First-principles data

Crystal	Space group	System	Method	Remark	Result
Ti2IrB2	P4/mbm	-	r²SCAN	-	density of electronic states g(E) within roughly 0.2 eV on either side of the Fermi level 0.421 states/eV per atom
phi-In2Ag	I4/mcm, #140	-	BEEF-vdW	-	density of electronic states g(E) within roughly 0.2 eV on either side of the Fermi level 0.439 states/eV per atom
rhombohedral NiLi	R-3m, #166	-	MS0	doubtful: the average over energy may be far from the value at the Fermi level itself, and can even change the other way	density of electronic states g(E) within roughly 0.2 eV on either side of the Fermi level 0.700 states/eV per atom
tetragonal InCu2Mg	P4/mmm, #123	-	HSE	-	density of electronic states g(E) within roughly 0.2 eV on either side of the Fermi level 0.198 states/eV per atom; Fermi-surface average of v_F 12.06 10⁵ m/s; G_H 33.35 GPa; E_VRH 87.71 GPa; elastic constant C11 154.0 GPa; elastic constant C12 13.53 GPa
tetragonal Al4Ta2Zr	I4/mmm, #139	-	GGA-PBEsol	doubtful: the average over energy may be far from the value at the Fermi level itself, and can even change the other way	density of electronic states g(E) within roughly 0.2 eV on either side of the Fermi level 0.321 states/eV per atom
tetragonal Ti2Ge	P4/nmm, #129	-	rev-vdW-DF2	-	density of electronic states g(E) within roughly 0.2 eV on either side of the Fermi level 0.905 states/eV per atom
monoclinic Ti2WC3	Cm, #8	-	HSE12	-	density of electronic states g(E) within roughly 0.2 eV on either side of the Fermi level 0.123 states/eV per atom
gamma-MoC	-	under biaxial strain of +3% in the (10-10) plane, other dimensions fixed	sX-LDA	-	density of electronic states g(E) within roughly 0.2 eV on either side of the Fermi level 0.187 states/eV per atom; Fermi-surface average of v_F 5.874 10⁵ m/s
TiRuCu4	F-43m	-	r²SCAN	-	density of electronic states g(E) within roughly 0.2 eV on either side of the Fermi level 0.979 states/eV per atom; direction-averaged Drude plasma frequency 2.479 eV; direction-averaged ρλ 16.05 10⁻¹⁶ Ω m²
Ni3Sn	I4/mmm	-3% biaxial strain in the (110) plane	r²SCAN	-	density of electronic states g(E) within roughly 0.2 eV on either side of the Fermi level 0.626 states/eV per atom; Fermi-surface average of v_F 4.245 10⁵ m/s; strain-induced change in total energy 19.00 meV per atom; avg. in-plane stress (+ = tension) -7.458 GPa
orthorhombic V2Hf2C3N	Pmmm, #47	at the lattice parameters of Hf2Ta2C3N	GGA-PBEsol	-	density of electronic states g(E) within roughly 0.2 eV on either side of the Fermi level 0.424 states/eV per atom
rhombohedral MoTa4	R-3m, #166	-	rev-vdW-DF2	-	density of electronic states g(E) within roughly 0.2 eV on either side of the Fermi level 1.065 states/eV per atom